Calculated properties

Crystal, Symmetry, Method, Remark, Formation energy referenced to the Pm phases of Zn₆SSe₂Te₃ and Mg₆SSe₂Te₃ [meV/atom]
Mg5ZnSSe2Te3, Pm, r²SCAN-L, doubtful: it includes the strain energy of another functional's geometry, 17.23
Mg3Zn3SSe2Te3, Pm, PBEsol0, doubtful: it includes the strain energy of another functional's geometry, 14.36